Calculated properties

CuAu(101) in contact with δ-MoN-structured MoN(0001) by r2SCAN+rVV10 -> contact angle 63 degrees